r2SCAN+rVV10 predicts that the reaction Nb-O + H2O → Nb-OH + H-O of one molecule with one Nb-O bond in glassy Nb₂O₅ (at one 2.05 Å bond picked as typical, with the attacked Nb bonded to 7 O, and the leaving O to 2 Nb at an angle of 110° to the bond, at the transition state) (remark: a learned potential made the glass; other bonds change too; the attacked bond doesn't fully break) has a Bader charge of the attacked Nb of 2.84 e, a Bader charge of the leaving O of -1.16 e, a Bader charge of the molecule's O of -1.24 e and a Bader charge of the transferred H of 0.62 e.